Computed values

| crystal | space group | system | theory | remark | result |
|---|---|---|---|---|---|
| TiMn2B6 | R-3m | - | r2SCAN+rVV10 | - | mean density of states in a window of roughly ±0.4 eV centred on EF 0.278 states/eV per atom; spin polarisation near the Fermi level 44.14 %; maximum local spin moment 3.072 μB |
| cubic vanadium monocarbide | - | - | DFT-PBE | - | mean density of states in a window of roughly ±0.4 eV centred on EF 0.552 states/eV per atom |
| CdSnSb2 | R3m | - | DFT-r2SCAN | - | mean density of states in a window of roughly ±0.4 eV centred on EF 0.194 states/eV per atom |
| PbRu3O8 | Cmmm | neutral O vacancy (next to 1 O, 1 Pb and 2 Ru), 24-atom supercell | optB86b-vdW | - | mean density of states in a window of roughly ±0.4 eV centred on EF 0.679 states/eV per atom |
| CoNiSi4 | P4/nmm | - | DFT-PBEsol | - | mean density of states in a window of roughly ±0.4 eV centred on EF 0.202 states/eV per atom |
| Y2Re4Si2BC | C2/m | - | DFT-PBEsol | - | mean density of states in a window of roughly ±0.4 eV centred on EF 0.470 states/eV per atom |
| Be2YNbSi2 | P-3m1 | neutral Be-on-Si antisite, 24-atom cell | DFT-r2SCAN | - | mean density of states in a window of roughly ±0.4 eV centred on EF 0.267 states/eV per atom |
| BFN | P4/mmm | La at the Ba position, La doping level: 12.5% | DFT-PBEsol | not the ground state | mean density of states in a window of roughly ±0.4 eV centred on EF 0.231 states/eV per atom; spin polarisation near the Fermi level -42.60 %; total spin moment ms of the cell 16.17 μB; maximum local spin moment 3.251 μB |
| NbWS2Se2 | P3m1 | - | GFN1-xTB (tight binding) | - | mean density of states in a window of roughly ±0.4 eV centred on EF 0.538 states/eV per atom |
| WGeSi | I4mm | In at the Si position, 1 of 9 replaced | DFT-PBEsol | - | mean density of states in a window of roughly ±0.4 eV centred on EF 0.227 states/eV per atom |
| GeSi7 | R3 | Sb substituting for Ge, 1 in 4 | WC | - | mean density of states in a window of roughly ±0.4 eV centred on EF 0.189 states/eV per atom |
| Ti2AgAl5 | P2 | W substituting for Ti (site 2 of 2), 12.5% W | DFT-PBEsol | - | mean density of states in a window of roughly ±0.4 eV centred on EF 0.656 states/eV per atom |
| Hf2SSeTe2 | Cm | Cl substituting for S (site 2 of 2), 1 in 4 | optB88-vdW | - | mean density of states in a window of roughly ±0.4 eV centred on EF 0.216 states/eV per atom |
| Ti4Co7Ge6 | Im-3m | - | DFT-r2SCAN | - | mean density of states in a window of roughly ±0.4 eV centred on EF 0.581 states/eV per atom |
| ordered In0.25Ga0.75Te | P3m1 | - | optB88-vdW | - | mean density of states in a window of roughly ±0.4 eV centred on EF 0.040 states/eV per atom |
| ordered Ge0.5Si4.5C2 | Cm | As at the Si position (site 4 of 9), 1 of 18 replaced | DFT-PBEsol | doubtful: it relaxed to a cell whose proportions differ from the given one's by over 8% | mean density of states in a window of roughly ±0.4 eV centred on EF 0.153 states/eV per atom |
| Si2CGe | Cm | - | GFN1-xTB (tight binding) | - | mean density of states in a window of roughly ±0.4 eV centred on EF 0.059 states/eV per atom |
| ordered Zr0.5Ti0.5Se2 | P2/m | neutral Ti self-interstitial, 24-atom supercell | r2SCAN+D3(BJ) | - | mean density of states in a window of roughly ±0.4 eV centred on EF 0.406 states/eV per atom |
| TaWS2Se2 | P3m1 | Br at the S position (next to 3 Ta), 1 of 8 replaced | DFT (LDA) | - | mean density of states in a window of roughly ±0.4 eV centred on EF 0.253 states/eV per atom |
| HfVSi | P4/nmm | Zr substituting for Hf, 25% Zr | rev-vdW-DF2 | - | mean density of states in a window of roughly ±0.4 eV centred on EF 0.501 states/eV per atom |
| GaAl2As3 | Immm | - | DFT-PBE | - | mean density of states in a window of roughly ±0.4 eV centred on EF 0.433 states/eV per atom |
| alpha-zirconium | P63/mmc | - | DFT (LDA) | - | mean density of states in a window of roughly ±0.4 eV centred on EF 1.141 states/eV per atom |
| W2Mo2Ge3Si5 | Pm | neutral Si-on-W antisite (next to 4 Ge and 6 Si), 24-atom cell | DFT-PBE | - | mean density of states in a window of roughly ±0.4 eV centred on EF 0.323 states/eV per atom |
| Ta2MoCN2 | Pm | - | SCAN | - | mean density of states in a window of roughly ±0.4 eV centred on EF 0.123 states/eV per atom |